Computed values

[r²SCAN] theta-Al₂Cu, substitutional Ni on the Al site, dopant: Ni, 6.25%: density of states within about 0.4 eV of the Fermi energy = 0.327 states/eV per atom
[GGA-PBEsol] tetragonal Ca₃Y (P4/nmm): formation energy from the elements = 0.0 eV atom⁻¹
[GGA-PBEsol] (1 0 0)-oriented tetragonal VHfTaC₃ surface (I4mm), d_slab = 9.4 Å: density of states within about 0.2 eV of the Fermi energy = 0.395 states/eV per atom
[HSE] (1 0 0)-oriented orthorhombic FrNa₂P surface (Pmmn), d_slab = 9.9 Å: calculated minimum direct energy gap = 0.743 eV
[GGA-PBEsol] monoclinic La₄RhO₇ (C2/m), neutral O vacancy defect (site 3 of 4), 36 atoms/cell: density of states within about 0.4 eV of the Fermi energy = 0.171 states/eV per atom
[r²SCAN] InAl3PAs3 (P3m1), neutral As vacancy (site 4 of 6), 48-atom cell: average nearest-neighbor outward relaxation at the defect site = -0.237 Å, largest displacement of a host atom = 0.315 Å
[GGA-PBEsol] (1 0 0)-oriented tetragonal Cs₂RuO₂Cl₄ surface (I4/mmm), d_slab = 14.5 Å: electron affinity (EA) = 5.1 eV
[HSE] monoclinic SrZn₂F₆ (C2/m), neutral Zn vacancy defect, 36 atoms/cell: calculated largest eigenvalue gap in the neighborhood of the Fermi level = 5.870 eV, calculated energy separation between the highest filled and lowest empty states = 0.026 eV, maximum local spin moment = 0.265 μB